Simulation summary

Within DFT-HSE06, tetragonal BaSrHgSn (space group P4/nmm) is found to have a computed electronic band gap of 0.4 eV. Within DFT-r2SCAN, orthorhombic AcCd2 (space group Imma) is found to have a computed electronic band gap of 0.0 eV. monoclinic Ca3Al2Ge3O12 (space group C2) was studied in G0W0 with spin-orbit coupling, where its computed electronic band gap equals 6.2 eV. As measured, Ca3Al2Ge3O12 (garnet, Ia-3d) has an optical gap of 6.0 eV (approximate, absorption edge near 210 nm, diffuse reflectance). Within DFT-HSE06, LaCo4Sn3Sb9 (space group R3) is found to have a computed electronic band gap of 0.4 eV.